DFT results

cubic Ti6Fe7Al16 [Fm-3m, no. 225]
functional: r2SCAN
formation energy: -0.3 eV per atom

rhombohedral Ca2LaNi8Pt [R-3m, no. 166]
functional: r2SCAN
formation energy: -0.3 eV per atom

rhombohedral Rb4La3PuO8 [R-3m, no. 166]
functional: r2SCAN
formation energy: -2.8 eV per atom

monoclinic SbH3C2O4F6 [Cc, no. 9]
functional: r²SCAN+rVV10
formation energy: -1.7 eV per atom

K3PaU2Te6 [C2/m]
functional: r²SCAN+rVV10
formation energy: -1.2 eV per atom

monoclinic AsP3O9 [Cc, no. 9]
functional: r2SCAN
formation energy: -2.0 eV per atom

tetragonal LaPtInGa2 [P4/nmm, no. 129]
functional: r2SCAN
formation energy: -0.9 eV per atom

rhombohedral Bi2Ge3S6 [R3m, no. 160]
functional: r²SCAN+rVV10
formation energy: -0.2 eV per atom